G0W0 from r²SCAN + r²SCAN relaxation energies gives an As interstitial defect in magnesia (remark: a lower state may be missing; a charge may not be stable; an unsure finite-size correction; the carriers may be the host's own; the host's gap may be too narrow; the guest may have taken a host atom's site; not converged with the cell's size; not checked against measurements) a (+5/+3) defect level above the top of the valence band of 0.45 eV. HSE predicts that a defect pair of a H interstitial defect and As on a lattice site in carbon (#227) (energetically preferred configuration in each charge state) (remark: the pair may not be bound) has a (+1/0) defect level above the top of the valence band of 2.42 eV, a ∂(ε(+1/0) − E_VBM)/∂P of -11 meV/GPa and a linear pressure coefficient of E_CBM − ε(+1/0) of 17 meV/GPa. DD-PBE0 on r²SCAN geometries gives an extra Ni atom in amorphous CaMgSi2O6 (mean over cells' lowest sites) (remark: not checked against measurements; a learned potential made the glass; an electronic state is unsure) a (+3/+2) defect level above the top of the valence band of 0.26 eV. r²SCAN with HSE06 band edges gives a Mo interstitial defect in gallium aluminum nitride GaAl7N8 (#8) (ordered alloy) (remark: a lower state may be missing; less sure for a partly filled d or f shell; an unsure finite-size correction; the host's gap may be too narrow) a (+3/+2) defect level above the top of the valence band of 1.88 eV, a (+3/+2) defect level below the bottom of the conduction band of 3.35 eV, a (+2/+1) defect level above the top of the valence band of 2.75 eV and a (+2/+1) defect level below the bottom of the conduction band of 2.47 eV. DD-RSH-CAM predicts that Cr on the Si site in alpha-quartz silicon dioxide (#154) (remark: less sure for a partly filled d or f shell; the carriers may be the host's own; a charge may not be stable; the host's gap may be too wide; this method missed its lab check) has a (+2/+1) defect level above the top of the valence band of 0.44 eV and a (+2/+1) defect level below the bottom of the conduction band of 10.49 eV. r²SCAN gives a defect pair of Te on a lattice site and B on a lattice site in silicon (energetically preferred configuration in each charge state) a (+1/0) defect level above the top of the valence band of 0.70 eV, a ∂(ε(+1/0) − E_VBM)/∂P of -8 meV/GPa and a linear pressure coefficient of E_CBM − ε(+1/0) of -10 meV/GPa. r²SCAN predicts that Pt on the Si site in beta-silicon nitride (μ_tot(q = +1) = 1 μB, μ_tot(q = 0) = 0 μB) (remark: this method missed its lab check) has a (+1/0) defect level above the top of the valence band of 0.49 eV and a (+1/0) defect level below the bottom of the conduction band of 4.50 eV. r²SCAN+rVV10 with spin–orbit coupling gives free-standing InSe monolayer with an Na adatom (remark: depends on the cell's size; such values missed their lab check) a (0/-1) defect level above the top of the valence band of 2.51 eV, a (0/-1) defect level below the bottom of the conduction band of -0.47 eV and a (0/-1) transition level referenced to vacuum of -3.73 eV. HSE predicts that an isolated Au adatom on a freestanding 2H-phase WS2 monolayer biaxially stretched by 4% (remark: such values missed their lab check) has a (+1/0) defect level above the top of the valence band of 0.34 eV, a (+1/0) defect level below the bottom of the conduction band of 1.04 eV and a (+1/0) transition level referenced to vacuum of -5.55 eV. r²SCAN gives an interstitial Pb solute atom in organically modified silicate glass (SiCOH) with two methyl groups to every three Si (most stable site in each amorphous cell, cell-averaged) (remark: not checked against measurements; the glass is a bond-switching model) a (+2/+1) defect level above the top of the valence band of 1.98 eV and a (+1/0) defect level above the top of the valence band of 3.42 eV. HSE06 + a hydrogenic model with r²SCAN's band mass gives Sb on the Si site in GeSi3 (#115) (ordered alloy, 2g site coordinated by 2 Si and 2 Ge, mean distance 2.38 Å) (remark: this method missed its lab check) a (+1/0) defect level above the top of the valence band of 0.90 eV and a (+1/0) defect level below the bottom of the conduction band of 0.03 eV. HSE gives In on the Si site in 4H-silicon carbide (2b site, CN = 4 (C), d_avg = 1.89 Å) (remark: may be too deep; may be too shallow; a lower state may be missing; the host's gap may be too narrow; not checked against measurements) a (0/-1) defect level above the top of the valence band of 0.45 eV and a (0/-1) defect level below the bottom of the conduction band of 2.69 eV. DD-RSH-CAM gives P on the O site in alpha-quartz germania (remark: the host's gap may be too wide; this method missed its lab check) a (+3/+1) defect level above the top of the valence band of 4.32 eV, a (+3/+1) defect level below the bottom of the conduction band of 4.35 eV, a (+1/0) defect level above the top of the valence band of 4.74 eV, a (+1/0) defect level below the bottom of the conduction band of 3.93 eV, a (0/-1) defect level above the top of the valence band of 6.16 eV and a (0/-1) defect level below the bottom of the conduction band of 2.51 eV. G0W0 from r²SCAN + r²SCAN relaxation energies predicts that Mo on the Te site in α-tellurium dioxide (remark: less sure for a partly filled d or f shell; the host's gap may be too narrow; not converged with the cell's size; not checked against measurements) has a (+2/0) defect level above the top of the valence band of 2.17 eV and a (0/-1) defect level above the top of the valence band of 2.89 eV. dielectric-dependent range-separated hybrid r²SCAN gives Rh_Mo defect in a free-standing 2H-MoTe2 monolayer (remark: such values missed their lab check) a (+1/0) defect level above the top of the valence band of 0.63 eV, a (+1/0) defect level below the bottom of the conduction band of 1.27 eV, a (+1/0) transition level referenced to vacuum of -4.77 eV, a (0/-1) defect level above the top of the valence band of 1.30 eV, a (0/-1) defect level below the bottom of the conduction band of 0.60 eV and a (0/-1) transition level referenced to vacuum of -4.10 eV. dielectric-dependent range-separated hybrid r²SCAN predicts that Sn-doped puckered SnS monolayer, Sn on the S sublattice, free-standing (remark: such values missed their lab check) has a (+1/0) defect level above the top of the valence band of 1.04 eV, a (+1/0) defect level below the bottom of the conduction band of 2.04 eV, a (+1/0) transition level referenced to vacuum of -4.63 eV, a (0/-1) defect level above the top of the valence band of 1.83 eV, a (0/-1) defect level below the bottom of the conduction band of 1.26 eV and a (0/-1) transition level referenced to vacuum of -3.85 eV. DD-r²SCAN predicts that a Cu interstitial defect in α-aluminum oxide (energetically preferred configuration in each charge state) (remark: not checked against measurements) has a (+2/+1) defect level above the top of the valence band of 4.13 eV, a ∂(ε(+2/+1) − E_VBM)/∂P of -8 meV/GPa and a linear pressure coefficient of E_CBM − ε(+2/+1) of 58 meV/GPa. dielectric-dependent range-separated hybrid r²SCAN gives potassium adatom on free-standing single-layer 1T-ZrS2 (remark: a shallow level, mostly set by the cell's size; depends on the cell's size; such values missed their lab check) a (+1/0) defect level above the top of the valence band of 2.21 eV, a (+1/0) defect level below the bottom of the conduction band of 0.65 eV and a (+1/0) transition level referenced to vacuum of -5.29 eV. HSE gives C_Te defect in a free-standing 2H-WTe2 monolayer (remark: the defect holds the carrier little better than the perfect sheet does; such values missed their lab check) a (-1/-2) defect level above the top of the valence band of 1.77 eV, a (-1/-2) defect level below the bottom of the conduction band of -0.24 eV and a (-1/-2) transition level referenced to vacuum of -3.23 eV. r²SCAN+rVV10 with spin–orbit coupling predicts that Sn-substitutional Bi in freestanding ML 1T-SnSe2 (remark: such values missed their lab check) has a (0/-1) defect level above the top of the valence band of 0.53 eV, a (0/-1) defect level below the bottom of the conduction band of 0.55 eV and a (0/-1) transition level referenced to vacuum of -5.77 eV. HSE gives Sn_S defect in a free-standing 2H-MoS2 monolayer (remark: such values missed their lab check) a (+2/+1) defect level above the top of the valence band of -0.47 eV, a (+2/+1) defect level below the bottom of the conduction band of 2.70 eV, a (+2/+1) transition level referenced to vacuum of -6.85 eV, a (+1/0) defect level above the top of the valence band of 0.38 eV, a (+1/0) defect level below the bottom of the conduction band of 1.84 eV and a (+1/0) transition level referenced to vacuum of -5.99 eV. dielectric-dependent range-separated hybrid r²SCAN gives Ni on Pt's site in free-standing monolayer 1T-PtS2 (remark: such values missed their lab check) a (0/-1) defect level above the top of the valence band of 2.19 eV, a (0/-1) defect level below the bottom of the conduction band of 0.97 eV and a (0/-1) transition level referenced to vacuum of -5.07 eV. G0W0 from r²SCAN + r²SCAN relaxation energies predicts that a Co interstitial defect in zinc-blende aluminium phosphide (#216) (remark: a lower state may be missing; less sure for a partly filled d or f shell; not converged with the cell's size; not checked against measurements) has a (0/-1) defect level above the top of the valence band of 2.27 eV. r²SCAN gives Li on the Ga site in beta-gallium(III) oxide (#12) (on Ga bonded to 6 O at 2.00 Å on average, magnetization 1 μB per cell at charge -1 and 0 μB per cell at charge -2, not the lowest-energy form at charge -1) (remark: this method missed its lab check) a (-1/-2) defect level above the top of the valence band of 0.78 eV and a (-1/-2) defect level below the bottom of the conduction band of 2.24 eV. HSE gives interstitial N in rhombohedral YOF (R-3m) (remark: a lower state may be missing; the carriers may be the host's own; a charge may not be stable; the host's gap may be too narrow; this method missed its lab check) a (+3/+2) defect level above the top of the valence band of 1.02 eV and a (+3/+2) defect level below the bottom of the conduction band of 5.61 eV. r²SCAN+rVV10 with spin–orbit coupling gives S-substitutional B in freestanding ML 1T-HfS2 (remark: depends on the cell's size; such values missed their lab check) a (0/-2) defect level above the top of the valence band of 1.71 eV, a (0/-2) defect level below the bottom of the conduction band of -0.15 eV and a (0/-2) transition level referenced to vacuum of -4.93 eV. r²SCAN+rVV10 predicts that a vacancy of O in free-standing monolayer SnO (remark: such values missed their lab check) has a (+1/0) defect level above the top of the valence band of 1.19 eV, a (+1/0) defect level below the bottom of the conduction band of 2.22 eV, a (+1/0) transition level referenced to vacuum of -4.66 eV, a (0/-1) defect level above the top of the valence band of 2.97 eV, a (0/-1) defect level below the bottom of the conduction band of 0.44 eV and a (0/-1) transition level referenced to vacuum of -2.88 eV. HSE gives an As interstitial defect in scandium aluminum nitride ScAl7N8 (#8) (ordered alloy) (remark: a lower state may be missing; the guest may have taken a host atom's site; the host's gap may be too narrow; this method missed its lab check) a (-1/-3) defect level above the top of the valence band of 4.73 eV and a (-1/-3) defect level below the bottom of the conduction band of 0.65 eV. DD-PBE0 on r²SCAN geometries gives an interstitial In atom in porous organosilicate glass (SiCOH) with two methyls per three Si atoms (most stable site in each amorphous cell, cell-averaged) (remark: not checked against measurements; the glass is a bond-switching model) a (+2/+1) defect level above the top of the valence band of 2.16 eV and a (+1/0) defect level above the top of the valence band of 6.97 eV. DD-RSH-CAM + a hydrogenic model with r²SCAN's band mass gives Hf on the Zn site in inverse spinel zinc orthostannate (#91) (Wyckoff 4a site, 6-fold coordinated by O, mean neighbour distance 2.13 Å) (remark: spin-orbit coupling matters here, and is left out; less sure for a partly filled d or f shell; the host's gap may be too wide) a (+2/+1) defect level above the top of the valence band of 4.67 eV, a (+2/+1) defect level below the bottom of the conduction band of 0.11 eV, a (+1/0) defect level above the top of the valence band of 4.75 eV and a (+1/0) defect level below the bottom of the conduction band of 0.03 eV. HSE gives a C interstitial defect in aluminum nitride (μ_tot(q = -1) = 1 μB, μ_tot(q = -2) = 0 μB, q = -1 in a metastable atomic configuration) a (-1/-2) defect level above the top of the valence band of 4.29 eV and a (-1/-2) defect level below the bottom of the conduction band of 1.30 eV. DD-RSH-CAM gives Cd on the Ta site in B-tantala (remark: a charge may not be stable) a (+3/+2) defect level above the top of the valence band of 1.51 eV, a (+3/+2) defect level below the bottom of the conduction band of 4.14 eV, a (+2/+1) defect level above the top of the valence band of 1.65 eV and a (+2/+1) defect level below the bottom of the conduction band of 4.00 eV.